compound  space group  method  permittivity at 633 nm (ε1)  permittivity at 633 nm (ε2)
GaIrHfMg  F4̄3m  r2SCAN meta-GGA  3.7  15
Al₄Mg₄Y₅  I4/m  r2SCAN meta-GGA  -3.6  15
In₃ZnAu₄Ba₂  P4̄m2  r2SCAN meta-GGA  -13  19
Pd₅Zr₄Ca  P4/mmm  r2SCAN meta-GGA  -6.0  9.5
Ca3InAl  Cmcm  r2SCAN meta-GGA  -8.8  11
AgNa₆Br₈  Fm3̄m  r2SCAN+rVV10  2.2  1.3
AlNiFe₂  P4/mmm  r2SCAN meta-GGA  -6.2  17
Mg2Au6Zn  P42/mnm  r2SCAN meta-GGA  -20  11
InBa₂Ge₂  P4/mbm  r2SCAN meta-GGA  -2.0  20
InNiTi₄N₂  P6̄m2  r2SCAN meta-GGA  4.7  23
Sn₂InNi₂  Pmmn  r2SCAN meta-GGA  -8.2  25
TiZrN  C2/m  r2SCAN meta-GGA  3.0  18
AlZn₃  C2/m  r2SCAN meta-GGA  -29  9.0
TiEuN₂  Pmmn  r2SCAN meta-GGA  6.9  3.1
SnNi₆As  P4/mmm  r2SCAN meta-GGA  -13  22
Hf2NbGe6  C222  r2SCAN meta-GGA  4.9  29
BiAg₂Pd₈  C2/m  r2SCAN meta-GGA  -8.3  20
AuMg₃  P3̄c1  r2SCAN meta-GGA  -15  23
CsAu3Ga2  Pnma  r2SCAN meta-GGA  -2.1  17
ZnRuCoV  F4̄3m  r2SCAN meta-GGA  11  49
AlAg₁₂Mg₃  P4/mmm  r2SCAN meta-GGA  -15  1.8
Ba2AgTl3  Cm  r2SCAN meta-GGA  -2.7  19
Rh₂Te  P6̄2m  r2SCAN meta-GGA  1.0  21
Cd₂CsF₆  P3̄1m  r2SCAN meta-GGA  -0.25  2.2